Computed values

* In<sub>4</sub>PAs<sub>2</sub>Sb in I-42m: DFT (PBEsol) (remark: without LO-TO splitting) maximum zone-center phonon frequency (no LO-TO splitting) 304 cm^-1
* MgCu<sub>7</sub>O<sub>8</sub> in Pm: DFT (PBE) electronic DOS in a window of about ±0.4 eV centered on the Fermi energy 1.012 states/eV per atom